Task: estimate the DFT-LDA result for TiSiO4 (space group P-6m2) (remark: doubtful).
Answer: electron effective mass m* 5.83 m_0

Q: What does MS2 give for GeSi2O6 (space group C2)?
A: The V/N is 13.0 Å3/atom.

Task: estimate the PET-MAD-S 1.6 (machine-learned potential) result for CsW2O6 (space group Fd-3m).
Answer: V/N 15.3 Å3/atom

Measurements on MgO (Fm-3m) find an electronic permittivity of 3 (square of refractive index). Measurements on MgO (periclase, Fm-3m) find a refractive index of 1.74 (visible light).
Q: What does DFT-LDA give for sodalite-type magnesium oxide?
A: The lowest optical-branch frequency at the BZ center (negative for an imaginary mode) is 186.6 cm^-1, the average high-frequency dielectric constant is 2.603, the directionally averaged long-wavelength refractive index is 1.613 and the optical anisotropy Δn (ne − no) is 0.000.

Q: What does r²SCAN give for Pt2GeSi (space group P4/mmm) (at 2 GPa)?
A: The density of states within about 0.2 eV of the Fermi energy is 0.439 states/eV per atom and the average band velocity magnitude at EF is 6.923 10⁵ m/s.

Task: estimate the DFT-LDA result for RuZrMo4N6 (space group P3m1).
Answer: density of states within about 0.4 eV of the Fermi energy 0.553 states/eV per atom

Task: estimate the GGA-PBEsol result for PbCd3Se2Te2 (space group Cm).
Answer: E_f -0.38 eV atom⁻¹

Task: estimate the MEAM (force field) result for Fe2CoNi2 (space group R-3m) (under biaxial strain of -1.5% in the (0001) plane).
Answer: elastic strain energy 5.899 meV per atom and mean in-plane stress (negative in compression) -5.738 GPa

Q: What does rev-vdW-DF2 give for TaSnPt2Se8 (space group P2/m)?
A: The E_f is -0.40 eV atom⁻¹.

Q: What does GGA-PBE give for KMgSb (space group P4/nmm)?
A: The computed lowest direct bandgap is 1.267 eV.

Task: estimate the PBE+D3(BJ) result for WMo3S8 (space group Imm2) (-1% biaxial strain in the (010) plane).
Answer: V/N 17.0 Å3/atom

Q: What does PBE0@PBE give for YLuAl2O6 (space group P-3m1) (+2% biaxial strain parallel to (10-10), zero out-of-plane strain)?
A: The computed energy gap is 5.89 eV.